First-principles data

Q: What does DFT-PBE give for Ti2HfSi2 (I4/mmm)?
A: The formation energy is -0.61 eV per atom.